First-principles data

| Crystal | Space group | System | Functional | Remark | Result |
|---|---|---|---|---|---|
| Al₂Ti | Fm-3m, cubic | - | SCAN | - | density of states within about 0.2 eV of the Fermi level 0.614 states/eV per atom; mean Fermi velocity 4.508 10⁵ m/s |
| YVSi₂(010) surface | Pmc2₁, orthorhombic | 10.8 Å film | DFT (PBE) | - | density of states within about 0.2 eV of the Fermi level 0.868 states/eV per atom |
| nickel monogermanide(11-20) surface | R-3m, rhombohedral | 7.0 Å film | DFT (LDA) | - | density of states within about 0.2 eV of the Fermi level 0.616 states/eV per atom |
| Ag | - | (0001) film, about 12 Å thick | DFT (PBE) | doubtful | density of states within about 0.2 eV of the Fermi level 0.291 states/eV per atom |
| NbW2CN2 | P-6m2 | (11-20) surface, 4.3 Å film | DFT (LDA) | - | density of states within about 0.2 eV of the Fermi level 0.730 states/eV per atom |
| Zr₃Al(111) surface | Pm-3m, cubic | 7.5 Å film | DFT (LDA) | - | density of states within about 0.2 eV of the Fermi level 1.774 states/eV per atom |
| B20 PtGa | - | - | DFT (PBEsol) | - | density of states within about 0.2 eV of the Fermi level 0.217 states/eV per atom |
| ZrSnS₂Se₂ | Pm, monoclinic | 2D slab, 2 layers | DFT (LDA) | - | density of states within about 0.2 eV of the Fermi level 0.193 states/eV per atom |
| face-centered cubic technetium | - | - | DFT (PBE) | - | density of states within about 0.2 eV of the Fermi level 1.122 states/eV per atom; mean Fermi velocity 6.708 10⁵ m/s |
| Ag₃Sb(100) surface | Pmmn, orthorhombic | 9.6 Å film | DFT (PBE) | - | density of states within about 0.2 eV of the Fermi level 0.211 states/eV per atom |
| HfTaB₂(110) surface | P4/mmm, tetragonal | 4.7 Å film | r2SCAN+rVV10 | - | density of states within about 0.2 eV of the Fermi level 0.498 states/eV per atom |
| TaNiAl2 | I-4m2 | - | DFT (LDA) | - | density of states within about 0.2 eV of the Fermi level 0.757 states/eV per atom; mean Fermi velocity 3.168 10⁵ m/s |
| trilithium arsenide(111) surface | Pm-3m, cubic | 11.4 Å film | RPBE | - | density of states within about 0.2 eV of the Fermi level 0.428 states/eV per atom |
| YSn₃(111) surface | Pm-3m, cubic | 8.0 Å film | DFT (PBEsol) | doubtful | density of states within about 0.2 eV of the Fermi level 0.355 states/eV per atom |
| Hf₂ZrTi₂N₅ | Imm2, orthorhombic | - | DFT (LDA) | - | density of states within about 0.2 eV of the Fermi level 0.353 states/eV per atom |
| NbMoS₂Se₂ | Pm, monoclinic | - | DFT (LDA) | - | density of states within about 0.2 eV of the Fermi level 0.446 states/eV per atom |
| TaWO₄(010) surface | Cmmm, orthorhombic | 14.2 Å film | DFT (PBE) | doubtful | density of states within about 0.2 eV of the Fermi level 0.446 states/eV per atom |
| Nb₂Cr₂CN(110) surface | P4mm, tetragonal | 8.5 Å film | DFT (LDA) | doubtful | density of states within about 0.2 eV of the Fermi level 0.629 states/eV per atom |
| PtInAl(110) surface | F-43m, cubic | 11.0 Å film | DFT (PBE) | doubtful | density of states within about 0.2 eV of the Fermi level 0.434 states/eV per atom |
| molybdenum(110) surface | Im-3m, cubic | 6.7 Å film | DFT (LDA) | - | density of states within about 0.2 eV of the Fermi level 1.016 states/eV per atom |
| NaAlGe(100) surface | P4/nmm, tetragonal | 8.3 Å film | DFT (PBE) | doubtful | density of states within about 0.2 eV of the Fermi level 0.117 states/eV per atom |
| NbW₃S₄Se₄ | Cm, monoclinic | 2D slab, 2 layers | DFT (LDA) | - | density of states within about 0.2 eV of the Fermi level 0.354 states/eV per atom |
| CoCuAl(110) surface | F-43m, cubic | 7.7 Å film | DFT (r2SCAN) | - | density of states within about 0.2 eV of the Fermi level 0.467 states/eV per atom; spin polarisation near the Fermi level -41.97 %; largest spin moment on one atom 1.966 μB |
| CoGa₃(100) surface | P4₂/mnm, tetragonal | 15.7 Å film | DFT (PBE) | - | density of states within about 0.2 eV of the Fermi level 0.505 states/eV per atom |